crystal, case, functional, remark, energy of reaction for ligand uptake [eV]
fivefold-coordinated site on the α-AlF₃ (011̄2) surface, "reaction Al(NH2)* + F* + NH3(g) → Al(NH2)2* + HF(g) at a top Al atom (originally bonded to 5 F), 1.92 nm² cell", HSE06-D3(BJ)//r2SCAN+rVV10, not checked against measurements, 0.95
HfF4(100), "reaction HfBr2* + F* + HBr(g) → HfBr3* + HF(g) at a top Hf atom (originally bonded to 6 F), 1.52 nm² cell", ωB97M-V//r2SCAN+rVV10, not checked against measurements; a state may be metastable, 0.63
amorphous Al2O3 with 7.2 F per nm², "reaction Al(OCH3)* + F* + CH3OH(g) → Al(OCH3)2* + HF(g) at a top Al atom (originally bonded to 2 O and 2 F), 1.11 nm² cell", RPBE//r2SCAN+rVV10, "not checked against measurements; one patch of a glass that a learned potential made; the surface is metastable, as it has a lower form", 0.28
δ-ZnCl₂ (100) slab, "reaction Zn* + Cl* + HNMe2(g) → Zn(NMe2)* + HCl(g) at a top Zn atom (originally bonded to 4 Cl), 1.82 nm² cell", HSE06-D3(BJ)//r2SCAN+rVV10, not checked against measurements, 0.71